Simulation summary

formula & space group & theory & result \\
\hline
Sn2Ba & P-3m1 & HSE06 with spin-orbit coupling & HSE06 energy gap without minus with spin-orbit interaction 0.00 eV \\
InCaSb & Cmcm & HSE06 with spin-orbit coupling & HSE06 energy gap without minus with spin-orbit interaction 0.00 eV; HSE06 band gap without SOC 0.00 eV \\
CaHgSn & P63mc & HSE06 with spin-orbit coupling & HSE06 energy gap without minus with spin-orbit interaction 0.00 eV \\